Computed values

crystal & symmetry & case & method & remark & result & observed \\
\hline
Cd₂Sn₂S₃Te & P4mm & - & r²SCAN & - & cell parameter a 4.085 Å; lattice parameter c 11.92 Å; crystal density 5.725 g/cm³; mean distance to the closest neighbouring atom 2.713 Å; mean bond length at the S site for 6-fold coordination 2.903 Å & - \\
zincite (ZnO) & - & - & GGA-PBEsol & - & calculated bandgap 0.70 eV & band gap 3.2 eV (wurtzite) \\
β-SrCN₂(112̄0) surface & R3̄m & 5.9 Å thick film & HSE & - & surface energy 0.62 J m⁻² & - \\
majindeite (Mg₂Mo₃O₈) & - & bismuth substitutional on magnesium (6-fold site), 1 of 4 replaced & HSE & doubtful: this method may have relaxed the cell to another structure than the given one & calculated largest gap near EF 1.252 eV; calculated gap between the highest occupied and lowest unoccupied levels 0.000 eV & - \\
Ti₄MoC₅ & R3̄m & - & LDA & - & D(E) averaged from about 0.4 eV below to about 0.4 eV above EF 0.281 states/eV per atom & - \\
Ti₃Mo₂Al & P4/mmm & - & GGA-PBEsol & - & cell volume per atom 15.6 Å^3/atom & - \\
K2NiF4-type Ba₂ZrO₄ & - & strontium substitutional on barium, 1 of 10 replaced & BLYP & doubtful: it includes the strain energy of another functional's geometry & substitution energy E_sub 0.01 eV & - \\
RhPd₄Zn₅ & P4/mmm & aluminum substitutional on zinc (site 1 of 3), 1 of 20 replaced & r²SCAN & - & cell parameter a 3.055 Å; lattice parameter c 14.77 Å; average distance from the impurity site to the 8 nearest atoms 2.598 Å; volume change per atom 0.108 % & - \\